With r2SCAN+rVV10, we obtain for Pb(In) in ScZr9In2 (P4/mmm) (1/4 substitution) an average DOS within approximately ±0.4 eV of the Fermi level of 1.069 states/eV per atom.

Calculations on Nb2SnReSe8 (Cm) with r2SCAN+rVV10 yield an average DOS within approximately ±0.4 eV of the Fermi level of 0.368 states/eV per atom.

Calculations on neutral V(Ta) in TaRu2Rh (P4/mmm) (32-site supercell) with BEEF-vdW yield an average DOS within approximately ±0.4 eV of the Fermi level of 1.077 states/eV per atom.

Calculations on neutral Mg(Ni) (site 4 of 4) in MgZr3Ni8 (Cm) (36-site supercell) with TM yield an average DOS within approximately ±0.4 eV of the Fermi level of 0.777 states/eV per atom.

Calculations on Ga(In) in Gd4RhIn (F-43m) (1/4 substitution) with DFT (r2SCAN) yield an average DOS within approximately ±0.4 eV of the Fermi level of 0.858 states/eV per atom, a spin polarisation near the Fermi level of 12.09 %, a net magnetic moment of the simulation cell (spin only) of 120.9 μ_B and a largest local spin magnetic moment μ_spin of 7.517 μ_B.

With DFT (r2SCAN), we obtain for neutral V(Sb) (5-fold site) in Ca2MgNi4Sb3 (P-4m2) (30-site supercell) an average DOS within approximately ±0.4 eV of the Fermi level of 0.660 states/eV per atom.

Calculations on B(C) in Zr4CN3 (P-1) (1/4 substitution) with HISS yield an average DOS within approximately ±0.4 eV of the Fermi level of 0.226 states/eV per atom.

Calculations on P substituting for Se (site 1 of 5) in Nb2Mo2S3Se5 (Cm) (1 in 15) with HSE06+D3(BJ) yield an average DOS within approximately ±0.4 eV of the Fermi level of 0.261 states/eV per atom.

With BLYP, we obtain for Sn(W) in D019 WIr3 (1/6 substitution) an average DOS within approximately ±0.4 eV of the Fermi level of 0.509 states/eV per atom.

With rVV10, we obtain for Ru(Ta) in TaS2 (R-3m) (dopant: Ru, 12.5%) an average DOS within approximately ±0.4 eV of the Fermi level of 0.380 states/eV per atom.

With TASK, we obtain for neutral V(Pt) in Mg5Pt4Zn4 (P-1) (26-site supercell) an average DOS within approximately ±0.4 eV of the Fermi level of 0.270 states/eV per atom.

With BEEF-vdW, we obtain for Zr(La) in LaAu3As2 (P-1) (1/4 substitution) an average DOS within approximately ±0.4 eV of the Fermi level of 0.286 states/eV per atom.

Calculations on Cl(S) in TiSn3S4Te4 (C2/m) (1/12 substitution) with r2SCAN+SOC yield an average DOS within approximately ±0.4 eV of the Fermi level of 0.358 states/eV per atom.

Calculations on Cd(Al) in Ta2AlC MAX phase (P6_3/mmc) (1/8 substitution) with DFT (LDA) yield an average DOS within approximately ±0.4 eV of the Fermi level of 0.329 states/eV per atom.

Calculations on Ta3NbC2N2 (P3m1) with DFT (r2SCAN) yield an average DOS within approximately ±0.4 eV of the Fermi level of 0.541 states/eV per atom.

Calculations on MgLa2Zn3Ga4 (C222) with r2SCAN+SOC yield an average DOS within approximately ±0.4 eV of the Fermi level of 0.308 states/eV per atom.

Calculations on Sr2MgIr3Sb4 (C222) with r2SCAN+rVV10 yield an average DOS within approximately ±0.4 eV of the Fermi level of 0.478 states/eV per atom.

Calculations on Sr substituting for Ca in CaPdCuZn (R3m) (1 in 8) with DFT (PBEsol) yield an average DOS within approximately ±0.4 eV of the Fermi level of 0.415 states/eV per atom.

Calculations on NbWSe4 (Pmma) with optB88-vdW yield an average DOS within approximately ±0.4 eV of the Fermi level of 0.539 states/eV per atom.

With rMS-RPBEl, we obtain for La(W) in WAlO4 (Cmmm) (1/4 substitution) (remark: doubtful: the average over energy may be far from the value at the Fermi level itself, and can even change the other way) an average DOS within approximately ±0.4 eV of the Fermi level of 0.120 states/eV per atom.

With optPBE-vdW, we obtain for Cr(Mn) in V3Mn2Fe (P4/mmm) (1/8 substitution) an average DOS within approximately ±0.4 eV of the Fermi level of 0.959 states/eV per atom, a spin polarisation near the Fermi level of 14.18 % and a largest local spin magnetic moment μ_spin of 1.166 μ_B.

Calculations on neutral V(Mn) (site 2 of 2) in Mn (P6_3/mmc) (36-site supercell) with N12 yield an average DOS within approximately ±0.4 eV of the Fermi level of 1.490 states/eV per atom.

With DFT (PBEsol), we obtain for Zr4GaC2 (Cmcm) an average DOS within approximately ±0.4 eV of the Fermi level of 0.515 states/eV per atom.

With r2SCAN+rVV10, we obtain for Sr2Pt3Sn (R-3m) an average DOS within approximately ±0.4 eV of the Fermi level of 0.432 states/eV per atom.

Calculations on neutral Ti(i) in Ti4As3 (I-43d) (28-site supercell) with HISS yield an average DOS within approximately ±0.4 eV of the Fermi level of 0.446 states/eV per atom.

With r2SCAN+D3(BJ), we obtain for Ge(Si) in HfRh4Zn2Si (P4/mmm) (1/4 substitution) an average DOS within approximately ±0.4 eV of the Fermi level of 0.231 states/eV per atom.

With DFT (r2SCAN), we obtain for Ga substituting for Ge in BaPd3Ge (Imma) (1 in 6) an average DOS within approximately ±0.4 eV of the Fermi level of 0.372 states/eV per atom.

Calculations on Ni(Pt) (next to 3 Mg and 6 Sn) in MgPtSn (P-62m) (1/9 substitution) with DFT (r2SCAN) yield an average DOS within approximately ±0.4 eV of the Fermi level of 0.329 states/eV per atom.

With DFT (LDA), we obtain for Li(Ge) (site 2 of 2) in ScGe2BiSe5 (P3m1) (1/8 substitution) an average DOS within approximately ±0.4 eV of the Fermi level of 0.175 states/eV per atom.

Calculations on Ge(Al) in SrPt3Al2 (P6/mmm) (1/12 substitution) with DFT (PBEsol) yield an average DOS within approximately ±0.4 eV of the Fermi level of 0.301 states/eV per atom.

Calculations on NbSnPb (Cc) with DFT (PBEsol) yield an average DOS within approximately ±0.4 eV of the Fermi level of 0.546 states/eV per atom, a Voigt–Reuss–Hill shear modulus of 48.27 GPa, a Young's modulus (Voigt–Reuss–Hill average) of 124.9 GPa, a maximum zone-centre vibrational frequency of the computational cell of 223.2 cm⁻¹, an E_mix (ref. NbSn2 and NbPb2, both Fddd) of 7.994 meV per atom and a Poisson's ratio νH in the Hill approximation of 0.293.

Calculations on Ba(Sr) in Sr2Ag4GaSn3 (C222) (1/6 substitution) with DFT (PBEsol) yield an average DOS within approximately ±0.4 eV of the Fermi level of 0.454 states/eV per atom.